crystal  symmetry  system  functional  remark  result
Cs4RhO4  I4/m  (100) surface, 4.3 Å film  HSE06 hybrid DFT  not the ground state  theoretical bandgap 1.65 eV
Bi2 Ca1 Sr1 Zn1  Cmc2_1, orthorhombic  -  HSE06 hybrid DFT  -  formation enthalpy -0.76 eV per atom
Mg1 Rh2 Si1  Cmcm, orthorhombic  neutral Va(Si), 24-atom host supercell, chemical potentials taken from the elemental phases  TM  doubtful: it includes the strain energy of another functional's geometry  ΔEf 3.81 eV
Mo3 Re2 S7 Te3  Cm, monoclinic  neutral S(Mo) (next to 6 S), 30-atom simulation cell  r2SCAN+rVV10  -  mean outward relaxation of the nearest neighbours around the defect 0.073 Å; max. displacement of host atoms 0.126 Å
(100)-oriented At1 Ba1 H1 surface  P4/nmm, tetragonal  film 14.2 angstroms in thickness  HSEsol  -  ionisation energy 5.04 eV
(010)-oriented Co1 Fe1 surface  Cmme, orthorhombic  film 7.9 angstroms in thickness  EAM (force field)  -  surface energy 1.75 J/m^2
(11-20)-oriented H1 K1 S1 surface  R3m, rhombohedral  film 4.9 angstroms in thickness  r2SCAN+rVV10  doubtful: it includes the strain energy of another functional's geometry  surface energy 0.30 J/m^2
Hf1 Se5 Te1 Ti1 Zr1  Cm, monoclinic  -  DFT-LDA  doubtful: it includes the strain energy of another functional's geometry  ΔH_mix relative to HfZrTiTe6 (Cm) and HfZrTiSe6 (Cm) 8.722 meV/atom
Ti3Zn2N  P4132  (001) surface, 10.1 Å film  r2SCAN meta-GGA  -  mean NN distance 2.172 Å; slab thickness between the outermost nuclei 9.488 Å; minimum atomic pair distance r_min 1.837 Å
Sn2Ge6Se7Te  Pm  -  PBE0  -  theoretical widest DOS gap near the Fermi level EF 1.723 eV; theoretical electronic gap between occupied and empty levels 1.723 eV
(110)-oriented Al1 Ga1 Pt2 Sr2 surface  Ibam, orthorhombic  film 11.4 angstroms in thickness  r2SCAN+SOC  -  workfunction 3.04 eV
Ga2 Ni4 Sr1 Y2  C2/m, monoclinic  -  vdW-DF2  doubtful: it includes the strain energy of another functional's geometry  formation enthalpy -0.47 eV per atom
(010)-oriented K1 Li1 O1 surface  Cmce, orthorhombic  film 9.5 angstroms in thickness  DFT (PBEsol)  -  ionisation energy 3.87 eV
Co4 Cr1 Rh4  Cm, monoclinic  -  r2SCAN meta-GGA  doubtful: the cells may be in different spin or electronic states, so their differences needn't come from the stated change  net magnetization 1.34 Bohr magnetons per atom
Mg2 Mn1 O6 Pb1  R3, rhombohedral  neutral Va(Mg) (site 2 of 2), 40-atom simulation cell  HSE06 hybrid DFT  -  theoretical widest DOS gap near the Fermi level EF 1.560 eV; theoretical electronic gap between occupied and empty levels 0.278 eV; total spin moment per cell 10 μ_B; largest atomic spin magnetic moment 2.789 μ_B
TiNb2Co4Ge4  Imm2  -  DFT (PBEsol)  -  formation enthalpy -0.47 eV per atom